Simulation summary

[DFT-r2SCAN] HfZr2SiO8 (space group I-42m): volume = 10.7 Å³ per atom
[DFT-HSE06] rhombohedral Al5AsSb4 (space group R3m, rhombohedral), pressurized to 1.5 GPa: volume = 27.4 Å³ per atom
[HSE06+D3(BJ)] trigonal InGa3Te2S2 (space group P3m1, trigonal), pressurized to 3 GPa: volume = 23.9 Å³ per atom
[r2SCAN-L] tetragonal GeNb2SiSb2 (space group P-4m2, tetragonal): volume = 18.8 Å³ per atom
[DFT (LDA)] Zr5TiSn2 (space group I4/mmm): volume = 20.3 Å³ per atom
[DFT-r2SCAN] tetragonal TiNbIn (space group I4mm, tetragonal): volume = 18.8 Å³ per atom
[PET-MAD-S 1.6 (machine-learned potential)] rhombohedral ZnCd4Se5 (space group R3m, rhombohedral): volume = 27.6 Å³ per atom
[TM] tetragonal Sc2PtPd (space group P4/mmm, tetragonal): volume = 17.6 Å³ per atom
[DFT (LDA)] tetragonal LuSc3S4F4 (space group I4mm, tetragonal): volume = 13.4 Å³ per atom
[r2SCAN+D3(BJ)] trigonal ZrP2O6F2 (space group P-3m1, trigonal): volume = 13.6 Å³ per atom
[SOGGA11] tetragonal In3GaSb4 (space group I-42m, tetragonal): volume = 34.0 Å³ per atom
[MACE-MPA-0 (machine-learned potential)] trigonal SrMgS2O8 (space group P-3m1, trigonal): volume = 13.8 Å³ per atom